First-principles data

According to r²SCAN+rVV10, a surface W atom (bonded to 10 W, and to N of the adsorbate; 0.1 Å above the adsorbate-free surface's top heavy atom; one of 2 alike) beside intact adsorbed N2 on bare W(110) surface (coverage = 0.88/nm2) has a shortest bond length W-W of 2.70 Å, a longest bond length W-W of 3.19 Å and a bond length W-N (to the adsorbate) of 2.06 Å.